Computed values

Calculations on C on Si's site next to interstitial K in α-quartz SiO2 (P3221) (charge +1) with r2SCAN yield a Bader charge of one O atom 3.1 Å from the defect center of -1.62 e, a Bader charge of one O atom 3.2 Å from the defect center of -1.61 e, a Bader charge of one Si atom 3.5 Å from the defect center of 3.24 e, a Bader charge of one Si atom 3.6 Å from the defect center of 3.24 e, an average Bader charge of 2 O atoms 3.8 Å from the defect center of -1.62 e and a Bader charge of one Si atom 4.5 Å from the defect center of 3.23 e.